| Crystal | Space group | Case | Theory | Remark | Result |
|---|---|---|---|---|---|
| Ti7Nb3Ga3Sb3 | P-62m | neutral antisite Ga on the Sb sublattice, 32-atom supercell, referenced to the pure elements | DFT (PBEsol) | - | formation energy E_f 0.2 eV |
| NbRh2Zn | I4/mmm | neutral antisite Nb on the Zn sublattice, 32-atom supercell, referenced to the pure elements | DFT (r2SCAN) | - | formation energy E_f 1.2 eV |
| SrO2 | Cmcm | Ba substituting for Sr, 6.25% Ba | WC | - | calculated largest spacing between adjacent energy levels near the Fermi level 2.844 eV; calculated energy of the lowest unoccupied state relative to the highest occupied state 2.844 eV |
| In2Al5P3Sb4 | R3m | - | MACE-MPA-0 (machine-learned potential) | - | heat of formation -0.2 eV atom⁻¹ |
| CaPdNiP2 | I-4m2 | - | hybrid DFT (HSE06) | - | calculated bandgap energy 0.0 eV |
| CaCoPdGe2(100) slab | I-4m2 | 8.1 Å thick film | DFT (r2SCAN) | - | total magnetic moment per atom 0.2 Bohr magnetons per atom |
| LaPtGe2 | P21/m | neutral Pt vacancy, 32-atom cell, from the pure elements | DFT (PBEsol) | - | formation energy E_f 2.4 eV |
| Hf2CuSi4(001) slab | Cmcm | 7.3 Å thick film | BEEF-vdW | - | vacuum work function 4.5 eV |
| Rb2YScS4 | - | film with its surfaces parallel to the (11-20) planes, approximately 8 Å thick, with Na on the outermost Rb sites | MS0 | - | calculated bandgap energy 2.9 eV |
| Sr5Cu3 | Fmmm | neutral Sr vacancy defect (4-fold site), 32-atom host supercell | r²SCAN+SOC | - | N(E) within ~0.4 eV of E_F 0.674 states/eV per atom |
| CeCoSi2 | Cmcm | Si-site Ga (3-fold site), 1 of 16 replaced | DFT (PBEsol) | doubtful: two programs disagree under PBEsol | N(E) within ~0.4 eV of E_F 1.437 states/eV per atom |
| PH4Br | P4/nmm | 2D sheet, N = 3 layers | HSE06+D3 | - | cleavage energy 0.8 J/m2 |